Computed values

1. NiPdSnZr (space group F4̄3m), substitutional Ta impurity at the Zr site (Ta_{Zr}), site fraction 1/8: r²SCAN substitution energy 1.45 eV
2. AsIn₃NSb (space group Cm), (010) face, film thickness 8.2 Å: PBEsol computed smallest direct gap 0.681 eV
3. Al2NP (space group Pmc21), (110) surface, 15.1 Å film: HSE06 electron affinity 3.48 eV
4. Hf₄PSi (space group P4/mcc): r²SCAN volume 18.1 Å³ per atom
5. Mo₂Si₄V₉Zr (space group P1), closely spaced dopants: HSE12 (remark: doubtful: it includes the strain energy of another functional's geometry) interaction energy of the pair (negative for attraction) -0.428 eV
6. Ca₂CoCu₂O₅ (space group Cmmm): PBEsol formation energy -1.62 eV per atom
7. Cl₂H₂MnO (space group Pnma): HSE12 computed band gap 5.65 eV
8. Cd₄Po₂SSe (space group I4̄): r2SCAN-L (remark: doubtful: the gap is so narrow that the bands may be inverted) electron effective mass 0.03 electron masses